Calculated properties

amorphous InGaZnO₄ cooled from the melt at 3 K/ps, O atom (bonded to 2 Ga and 1 Zn at 1.80 to 1.98 Å), quenched sample no. 5, free of defects
functional: r²SCAN
remark: such values missed their lab check; a learned potential made the glass; the sign means little, as η is near 1
quadrupole coupling C_Q of ¹⁷O: 4.32 MHz
field-gradient asymmetry η: 0.98